First-principles data

Compound; System; Method; Remark; Result
thermal ALD of Ir on Ir(111) using Ir(C2H4)2(acac) and HCHO; doses: 10 Pa for 2 s then 100 Pa for 10 s, with 5 s purges, acac: acetylacetonate; a mean-field microkinetic model on r2SCAN+rVV10//rev-vdW-DF2 (worse than guessing on published processes); "this model missed its lab check; the model has no sink for the precursor's carbon, so any that stays limits growth; self-limited growth, with solid C favoured"; "net Ir deposition per ALD cycle at 300 °C 1.7 atoms/nm²; net Ir deposition per ALD cycle at 400 °C 1.8 atoms/nm²"
thermal ALD of IrSi on Si-terminated IrSi(011) (axes b < a < c) from Ir(C2H4)2Cp, then SiCl4, then H2; doses: 10 Pa for 2 s then 100 Pa for 10 s then 100 Pa for 10 s, with 5 s purges; a mean-field microkinetic model on rev-vdW-DF2 (worse than guessing on published processes); "this model missed its lab check; growth from the precursor alone may be false; the model has no sink for the precursor's carbon, so any that stays limits growth; self-limited growth, off the film's composition"; "net Ir deposition per ALD cycle at 400 °C 4.8 atoms/nm²; net Si deposition per ALD cycle at 400 °C 0.82 atoms/nm²"